Crystal, Symmetry, Case, Method, Remark, Result
palladium selenite, "C2/m, monoclinic", "two-dimensional crystal, 2 layers", optB86b-vdW, -, EA 4.69 eV
AgNCO, R3m, "neutral N vacancy, 32-atom cell, from the pure elements", GGA-PBEsol, doubtful: the cell's symmetry or starting geometry may have kept it from a lower structure, formation energy 1.62 eV
V2IrC(11-20) surface, "P6_3/mmc, hexagonal", 5.6 Å film, r²SCAN, -, electronic density of states near the Fermi level (within about 0.2 eV) 0.884 states/eV per atom
ordered Ga0.75Al0.25P0.5Sb0.5, "Pm, monoclinic", "neutral P_Sb defect (next to 4 Ga), 32-atom cell, from the pure elements", optB88-vdW, doubtful: it includes the strain energy of another functional's geometry, formation energy -0.87 eV
ZrCoSi3, "Cmmm, orthorhombic", -, SevenNet-0 (machine-learned potential), -, formation enthalpy -0.64 eV atom⁻¹
Sc6Sb5Te, "C2/m, monoclinic", -, r²SCAN, -, electronic density of states near the Fermi level (within about 0.4 eV) 0.269 states/eV per atom
HfCo4Al3, "P4/mmm, tetragonal", "Nb_Hf defect, 1 in 4", r²SCAN, -, a-axis length 4.130 Å; c 5.815 Å; mean dopant–neighbour distance over the 8 closest atoms 2.530 Å; relative variation of the volume per atom -0.429 %
Y2AsSb, P63/mmc, "(11-20) surface, 4.2 Å film", HSE, -, EA 3.90 eV